{"compound": "In2F3", "space_group": "C2/m", "method": "AM05", "formation energy [eV/atom]": -1.97}